Calculations on Nb on W's site beside P on S's site in free-standing monolayer 2H-WS2 with r2SCAN+rVV10 (remark: not checked against measurements) yield an E_bind (energy cost of separating the pair) for neutral pair from neutral constituents of 0.00 eV.

Calculations on H-adatom-decorated Ni_Mo in isolated 1L 2H-MoS2 with HSE (remark: not checked against measurements) yield an E_bind (energy cost of separating the pair) for neutral pair from neutral constituents of 2.31 eV.